Calculated properties

Formula, Symmetry, Case, Method, Remark, Result, lab value
Al1 Cr1 Ga2 Rh4, P4/mmm, at 9 gigapascals, GGA-PBEsol, -, unit-cell parameter a 4.166 Å; c lattice constant 5.901 Å; D_calc 10.21 g/cm^3; avg. NN distance rNN 2.547 Å; shortest Al–neighbor distance in the first coordination shell 2.542 Å; maximum distance from Al to its first-shell neighbors 2.542 Å, -
Nb2 Pt1 S6, P1̄, "chemically ordered, Cm", BEEF-vdW, doubtful: it includes the strain energy of another functional's geometry, configurational energy (C2/m ordering taken as zero) -0.008 meV atom⁻¹, -
Eu1 La1 Mg2, Fm3̄m, -, HSE12, -, magnetic moment per atom 1.9 Bohr magnetons per atom, -
AuCu2Sn3, P63/mmc, -, SevenNet-0 (machine-learned potential), -, mean atomic volume 21 A^3/atom, -
sulfur, Pm3̄m, -, vdW-DF3-opt1, -, bulk modulus 93 GPa, "S (orthorhombic, Fddd): bulk modulus = 7.7 GPa"
C8H6I4, P-1, at 4.5 GPa, PET-OMAD-S+D3(BJ) (machine-learned potential), -, min. optical phonon freq. at Γ (imag. as negative) 45.69 cm-1, -
MgHg3S2Se2, Fmm2, -, r²SCAN, -, formation energy from the elements -0.5 eV/atom, -
Ca1 Mg1 Rb2 Sb2, P4̄m2, under uniaxial strain of +0.5% in the [001] direction, HSE, -, average Poisson strain -0.130 %, -
ZrTiVS6, Cm, -, rVV10, -, calculated band gap 0.0 eV, -
Cu1 Pt6 Sb1, P4/mmm, "ordered, space group P4/mmm, 67% unlike pairs", r²SCAN, doubtful, N(E) within ~0.4 eV of EF 0.720 states/eV per atom; configurational energy (Fm3̄m ordering taken as zero) -5.422 meV atom⁻¹, -
Mn2Co2Ni3, Cmmm, -, r²SCAN, not the ground state, mean atomic volume 12 A^3/atom, -
Ag2 Al5 Cu2 Ni1, Cm, -, vdW-DF2, doubtful: it includes the strain energy of another functional's geometry, formation energy from the elements -0.1 eV/atom, -